- FeZnPO5 (P-1), Sb atom occupying a P lattice site, 1 of 4 replaced: mTASK total spin moment m_s of the cell 0.000 Bohr magnetons, maximum site-projected spin moment 4.266 Bohr magnetons
- Ru6NiCu2Al5 intermetallic (P4mm): PBEsol density of states within about 0.4 eV of the Fermi energy 0.913 states/eV per atom, G_VRH 104.6 GPa, E_VRH 270.5 GPa, stiffness matrix element C11 299.6 GPa, stiffness matrix element C12 172.2 GPa, stiffness matrix element C13 176.4 GPa
- Ca4Pt3 (R-3m): r2SCAN density of states within about 0.4 eV of the Fermi energy 0.339 states/eV per atom
- SrAgVO4 (strontium silver vanadium oxide) (P21/m), Zn atom occupying an Ag lattice site, 1 of 4 replaced: PBEsol (remark: doubtful) total spin moment m_s of the cell 0.256 Bohr magnetons, maximum site-projected spin moment 0.046 Bohr magnetons
- TiCuSb (titanium copper antimonide) (I4/mmm), (001) facet, 20.1 Å thick film: HSE06 (remark: doubtful: it includes the strain energy of another functional's geometry) surface formation energy 0.89 J m⁻²
- Ba6PtNi intermetallic (P-31c): PET-OMat-S (machine-learned potential) K_0 13 GPa
- NiAu4Cu5 intermetallic (P4/mmm): EAM (force field) K_0 123 GPa
- RbKCdSi (rubidium potassium cadmium silicide) (Amm2): PBEsol formation energy 0.00 eV/atom
- ordered WS1.5Se0.5 (Imm2): r2SCAN+rVV10 calculated largest spacing between adjacent energy levels near the Fermi level 1.047 eV, calculated electronic gap between occupied and empty levels 1.047 eV
- Cu2ZnSnSe4 (I-42m), Te substituting for Cu, 1 in 8: optPBE-vdW (remark: doubtful: it includes the strain energy of another functional's geometry) energy of substitution 1.92 eV
- ScZr2Co (Pnma), (100) surface, 12.3 Å film: HSE06 density of states within about 0.2 eV of the Fermi energy 0.881 states/eV per atom
- Bi3TaO7 (bismuth tantalum oxide) (C2221), neutral O interstitial, 44 atoms per supercell, pure elements as reference: AM05 (remark: doubtful: it includes the strain energy of another functional's geometry) formation enthalpy 1.31 eV